Simulation summary

Q: What does r²SCAN+rVV10 give for the point defect Ti_Fe (q = 0) in cubic Ti-Fe-Ir compound Ti₂FeIr (Fm3̄m) (32-atom cell, chemical potentials of the pure elements) (remark: doubtful: it includes the strain energy of another functional's geometry)?
A: The E_f is 0.52 eV.